formula	space group	method	near-Fermi-level density of states (DOS, window half-width ≈ 0.4 eV) [states/eV per atom]
PbGe	F-43m, no. 216	LDA	0.125